With r²SCAN, we obtain for AlGe₂O₅(OH) (Pnma) a density ρ of 5.23 g/cm³, a formation energy with respect to competing phases of 2 meV per atom and an atomization energy per atom of 5.16 eV atom⁻¹.
With HSEsol, we obtain for LuCuMgS₃ (Cmcm) a net spin moment of 0.00 μB/atom.
With r²SCAN, we obtain for ordered Cs₀.₅Rb₀.₅PaSe₃ (Fm3̄m) a volume per atom of 33.4 A^3/atom.
Calculations on LiCuF₆ (R3̄) with r²SCAN yield a volume per atom of 10.9 A^3/atom.
With GGA-PBE, we obtain for GdPt₄In (F4̄3m) an E_f of -0.81 eV atom⁻¹.
With r2SCAN+rVV10, we obtain for LaCuGa₂ (Cmcm) an E_f of -0.60 eV atom⁻¹.
Calculations on Cs₂ReBr₆ (Fm3̄m) with r²SCAN yield a calculated E_g^dir of 1.96 eV.
With r2SCAN+rVV10, we obtain for Co4Se3S5 (R3) a density ρ of 5.85 g/cm³, a formation energy with respect to competing phases of 22 meV per atom, an atomization energy per atom of 4.05 eV atom⁻¹ and a density of states at the Fermi level of 0.28 per eV per atom.
Calculations on Li4Ru7As6 (Im-3m) with GGA-PBE yield a volume per atom of 15.1 A^3/atom.
With r2SCAN linear response, mean field, we obtain for La3NdFe4O12 (Pm) a mean-field Néel temperature T_N from linear-response theory of 893 K.
Calculations on iron mononitride (FeN) (P6₃mc) with r²SCAN yield a maximum local magnetic moment of 3.23 Bohr magnetons, a μ_0M of 0.00 T and an energy of the lowest non-ferromagnetic order relative to the ferromagnetic state of -450 meV per magnetic atom.
With r²SCAN, we obtain for RuVO₄ (I4₁md) a volume per atom of 10.1 A^3/atom.